Calculated properties

bis(N,N'-diisopropylacetamidinato)manganese adsorbed on α-cristobalite SiO2(101) with 4.9 single silanols per nm², coverage 0.61 per nm², intact; ωB97M-V//r2SCAN+rVV10 (remark: the same calculation in r2SCAN+rVV10 missed its lab check; at best metastable, as a reacted form is lower in r2SCAN+rVV10); energy of adsorption, negative when adsorption is favorable: -1.20 eV
CF on a Si(100)-(2×1) slab whose dimer atoms each carry one Cl, coverage 0.85 per nm², intact; RPBE-D3//r2SCAN+rVV10 (remark: not checked against measurements; the gap nearly closes, so it's sensitive to the cell and method; at best metastable, as a reacted form is lower in r2SCAN+rVV10); energy of adsorption, negative when adsorption is favorable: -0.83 eV